{"formula": "Bi2Te2Se", "sg": "Immm", "xc": "r2SCAN", "density [g/cm³]": 7.204, "mean distance to the nearest neighbour [Å]": 3.022, "lattice constant a [Å]": 4.271, "lattice constant b [Å]": 6.314, "lattice constant c [Å]": 12.86, "mean distance from the Te site to its 4 nearest neighbours [Å]": 3.129, "experiment": "Bi2Te2Se (kawazulite, R-3m): density = 8.08 g/cm³ (calculated from X-ray cell)"}
{"formula": "P₄SbSc₅", "sg": "Immm, no. 71", "xc": "AM05", "remark": "doubtful: it includes the strain energy of another functional's geometry", "formation energy [eV per atom]": -1.3}
{"formula": "PdGaSn", "sg": "F-43m", "xc": "r2SCAN", "density [g/cm³]": 8.186, "mean distance to the nearest neighbour [Å]": 2.688, "lattice constant a [Å]": 6.208, "mean distance from the Ga site to its 4 nearest neighbours [Å]": 2.688}
{"formula": "Cd₂GaNaO₄", "sg": "I-42m, no. 121", "xc": "PBEsol", "remark": "without LO-TO splitting", "highest zone-center phonon frequency [cm⁻¹]": 617}
{"formula": "HfTiN2", "sg": "Pmma", "xc": "PET-OMAD-S (machine-learned potential)", "volume [Å³ per atom]": 10}
{"formula": "Rb5AuI4", "sg": "I4/mmm", "case": "on the lattice of Cs5AuI4", "xc": "r2SCAN+D3(BJ)", "remark": "without LO-TO splitting", "highest zone-center phonon frequency [cm⁻¹]": 78}
{"formula": "Cu3HgAl8", "sg": "Pm-3m", "xc": "PBEsol", "shear modulus (Hill average) [GPa]": 41.95, "Young's modulus (Hill average) [GPa]": 109.9, "Poisson's ratio (Hill average)": 0.310, "longitudinal speed of sound in a polycrystal [km/s]": 5.501, "transverse speed of sound in a polycrystal [km/s]": 2.885, "elastic Debye temperature [K]": 376.1}
{"formula": "S₃SeV₂", "sg": "Pm, no. 6", "xc": "r2SCAN+rVV10", "lowest optical phonon at the zone centre (negative if imaginary) [cm⁻¹]": 98.29}
{"formula": "Ni₃Rh", "sg": "Pm-3m, no. 221", "xc": "PET-OMat-S (machine-learned potential)", "remark": "without LO-TO splitting", "highest zone-center phonon frequency [cm⁻¹]": 254}
{"formula": "BiBrCa₄Te₂", "sg": "I4/mmm, no. 139", "xc": "PBEsol0", "theoretical smallest direct gap [eV]": 2.316}
{"formula": "W3Cu", "sg": "Pm-3n", "case": "on the lattice of W3Al", "xc": "r2SCAN", "mean distance to the nearest neighbour [Å]": 2.562, "mean distance from the Cu site to its 12 nearest neighbours [Å]": 2.782}
{"formula": "HfZrC", "sg": "Pmn21", "case": "on the lattice of HfTiC", "xc": "HSE06", "density of states within about 0.2 eV of the Fermi level [states/eV per atom]": 0.450}
{"formula": "Rb₂SSb₂Te₃", "sg": "P1, no. 1", "xc": "PBEsol", "hole mass (harmonic mean over directions) [m_e]": 1.601, "shear modulus (Hill average) [GPa]": 5.36, "Young's modulus (Hill average) [GPa]": 14.03, "Poisson's ratio (Hill average)": 0.308, "longitudinal speed of sound in a polycrystal [km/s]": 2.081, "transverse speed of sound in a polycrystal [km/s]": 1.096}
{"formula": "AsCaClSr", "sg": "R3m, no. 160", "xc": "PBEsol", "remark": "without LO-TO splitting", "highest zone-center phonon frequency [cm⁻¹]": 207}
{"formula": "Si₃Sn", "sg": "Pmmn, no. 59", "xc": "GFN1-xTB (tight binding)", "volume [Å³ per atom]": 24}
{"formula": "BeCdSe2", "sg": "P-4m2", "case": "+0.5% biaxial strain in the (001) plane", "xc": "r2SCAN+D3(BJ)", "volume [Å³ per atom]": 22}